Compound & Space group & Theory & Volume [Å³ per atom] \\
\hline
Mg6 O30 Rh1 Sb1 Sn10 & Cm & HSE06 hybrid DFT & 12.8 \\
Al2 As3 In2 Li1 Te2 & I-4m2 & r2SCAN+rVV10 & 27.4 \\
C8 O15 S1 & R3 & r2SCAN+rVV10 & 14.8 \\
zirconium tungsten carbide (Zr$_2$WC$_3$) & P6$_3$/mmc & r2SCAN meta-GGA & 11.9 \\
LiBa2IrO6 & Fm-3m & r2SCAN meta-GGA & 13.2 \\
Ca3Lu2Ge3O12 & Ia-3d & r2SCAN meta-GGA & 12.9 \\
As4 Ga2 Si1 Zn1 & P-42m & r2SCAN+rVV10 & 21.9 \\
ReSiB & I4mm & r2SCAN meta-GGA & 10.9 \\
Y3C & C2/m & r2SCAN+D4 & 25.8 \\
Ge1 Hf3 O8 & I-42m & r2SCAN meta-GGA & 10.7 \\
La4 O10 & C2/m & r2SCAN meta-GGA & 16.7 \\
As2 Ca2 S1 Se1 Y2 & I4/mmm & r2SCAN+rVV10 & 24.4 \\
gallium chromium oxide (GaCrO$_3$) & C2/m & HSE06 hybrid DFT & 10.5 \\
Ba1 Se2 Sr3 Te2 & R-3m & r2SCAN meta-GGA & 35.8 \\
yttrium copper gallium oxide (Y$_{16}$CuGa$_{15}$O$_{48}$) & P-1 & r2SCANh & 10.9 \\
C1 F1 Na3 O3 & R-3c & r2SCAN+rVV10 & 10.9 \\